According to DFT (r2SCAN), D019 SnFe₃ [P6₃/mmc] has a ΔHf of 0.06 eV atom⁻¹.

According to DFT (r2SCAN), trigonal InRu₁₅B₂₄ [P3m1] has a ΔHf of -0.23 eV atom⁻¹.

At the r2SCAN+rVV10 level, sylvanite AuAgTe₄ shows a ΔHf of -0.08 eV atom⁻¹.

According to DFT (r2SCAN), Ca3VN3 [Cmcm] has a ΔHf of -1.26 eV atom⁻¹.

At the DFT (r2SCAN) level, Er3Cu4Ge4 [Immm] shows a ΔHf of -0.69 eV atom⁻¹.

At the DFT (r2SCAN) level, tetragonal Pd₂ZrCa [P4/mmm] shows a ΔHf of -0.69 eV atom⁻¹.

At the DFT (r2SCAN) level, tetragonal RhMn₂Ti₃ [P4/mmm] shows a ΔHf of -0.42 eV atom⁻¹.

According to DFT (PBEsol), monoclinic Hf₆N₅ [C2/m] has a ΔHf of -1.74 eV atom⁻¹.

According to r2SCAN+U, Zn15CoW8O32 [P1] has a ΔHf of -1.69 eV atom⁻¹.

According to r2SCAN+D4, Ta2PtSe6 [P-31m] has a ΔHf of -0.64 eV atom⁻¹.

At the DFT (r2SCAN) level, tetragonal InPdSb [P4₂/mmc] shows a ΔHf of -0.40 eV atom⁻¹.

At the r2SCAN+rVV10 level, orthorhombic Ti₃GeN [Cmcm] shows a ΔHf of -1.31 eV atom⁻¹.

At the r2SCAN+rVV10 level, monoclinic Mg₃TeSe₂ [Cc] shows a ΔHf of -1.30 eV atom⁻¹.

At the DFT (r2SCAN) level, orthorhombic SnBa₃O₄ [Pmn2₁] shows a ΔHf of -2.45 eV atom⁻¹.

According to r2SCAN+U, tetragonal Sr₂GeO₄ [I4/mmm] has a ΔHf of -2.75 eV atom⁻¹.

According to DFT (r2SCAN), orthorhombic AlFeSc [Cmcm] has a ΔHf of -0.37 eV atom⁻¹.

According to DFT (r2SCAN), tetragonal GaCdCuS₃ [P4̄] has a ΔHf of -0.72 eV atom⁻¹.

According to r2SCAN+rVV10, AgIn3As2Se2 [Fmm2] has a ΔHf of -0.40 eV atom⁻¹.

According to HSEsol, tetragonal Ga₈InBe₁₅Cu₈Te₃₂ [P4̄] has a ΔHf of -0.41 eV atom⁻¹.

At the DFT (r2SCAN) level, Ba3MgTaNbO9 [P3m1] shows a ΔHf of -3.26 eV atom⁻¹.

At the r2SCAN+rVV10 level, monoclinic N₂S₃O₂ [C2/c] shows a ΔHf of -0.16 eV atom⁻¹.

According to DFT (r2SCAN), tetragonal ZrHf₄N₄ [I4/m] has a ΔHf of -1.72 eV atom⁻¹.

At the DFT (r2SCAN) level, monoclinic Ga₈Mg₃Li₂O₁₆ [Pm] (non-spin-polarized) shows a ΔHf of -2.27 eV atom⁻¹.

At the DFT (r2SCAN) level, cubic IrCr₃ [Pm3̄n] shows a ΔHf of -0.04 eV atom⁻¹.

According to DFT (r2SCAN), orthorhombic AlFeZr [Imma] has a ΔHf of -0.40 eV atom⁻¹.

At the DFT (r2SCAN) level, triclinic BaCa₇Nb₈O₃₂ [P1] shows a ΔHf of -2.85 eV atom⁻¹.

At the HSEsol level, triclinic Zn₈Cd₁₅SrSe₁₆S₈ [P1] shows a ΔHf of -0.83 eV atom⁻¹.

According to DFT (r2SCAN), orthorhombic NbSrO₃ [Pnma] has a ΔHf of -3.11 eV atom⁻¹.

At the DFT (PBEsol) level, orthorhombic Pt₃Fe₅ [Cmmm] shows a ΔHf of -0.09 eV atom⁻¹.

According to DFT (r2SCAN), hexagonal Ga₅Ba₅Sb [P6̄m2] has a ΔHf of -0.70 eV atom⁻¹.

According to HSEsol, monoclinic Ga₂Se₃ has a ΔHf of -0.70 eV atom⁻¹. Experimentally, Ga2Se3 (cubic, F-43m) has a formation enthalpy of -408.8 kJ/mol, or -0.8474 eV/atom (298 K).

According to r2SCAN+rVV10, triclinic Rh₇CrSe₃₆Cl₂₄ [P1] has a ΔHf of -0.50 eV atom⁻¹.